- tetragonal Nb2W (I4/mmm, #139): DFT-HSE06 (remark: doubtful: it includes the strain energy of another functional's geometry) formation energy -0.03 eV/atom